First-principles data

With PBE+SOC, we obtain for C$_2$InV in P3m1, No. 156 (P3m1-ordered, unlike-pair fraction 50%) (remark: doubtful: a label or description may not fit the structure that was computed) a density of states within about 0.4 eV of the Fermi energy of 0.249 states/eV per atom.